r²SCAN+rVV10 predicts that EtSH adsorbed on Si(111), with one OH on each top Si atom (0.87 intact molecules per nm²) (remark: an idealized termination) has a slab deformation energy of 0.11 eV, a deformation energy of the adsorbate of 0.00 eV, an adsorbate-surface interaction energy relative to the deformed fragments of -0.67 eV and an Ec^nl contribution to E_ads of -0.21 eV.